Compound	Symmetry	System	Method	Result
B19 AuTi(001) surface	No. 51	Au-terminated, with Ti beneath	DFT-r2SCAN	Ti magnetic moment (topmost sites, within atomic spheres) 1.43 μB
NiMg2SrF8(010) surface	No. 65	F-terminated, with F and SrMg2NiF4 beneath	r²SCAN+U	Ni magnetic moment (topmost sites, within atomic spheres) 1.72 μB
FeTi2(PO4)3	R-3c	(01-12) surface, ending in half a plane of Fe over O	DFT-r2SCAN	Fe magnetic moment (topmost sites, within atomic spheres) 3.14 μB
InPd6Mn(112) surface	No. 123	InPd6Mn-terminated, with InPd6Mn beneath	DFT-r2SCAN	Mn magnetic moment (topmost sites, within atomic spheres) 4.26 μB
FeAlO5P(010) surface	No. 14	O-terminated, with AlO2 beneath	r²SCAN+U	Fe magnetic moment (topmost sites, within atomic spheres) 3.22 μB
Ni2CuAgF8(001) surface	No. 65	terminated by half a layer of AgF2, with Ni beneath	DFT-r2SCAN	Ag magnetic moment (topmost sites, within atomic spheres) 0.13 μB; Ni magnetic moment (topmost sites, within atomic spheres) 1.54 μB; Cu magnetic moment (topmost sites, within atomic spheres) 0.93 μB
Y2VO5	C2/c	(20-1) surface, ending in O over O	r²SCAN+U	V magnetic moment (topmost sites, within atomic spheres) 0.69 μB
orthorhombic perovskite CrLaO3(001) surface	-	terminated by 2 O, with O beneath	r²SCAN+U	Cr magnetic moment (topmost sites, within atomic spheres) 2.26 μB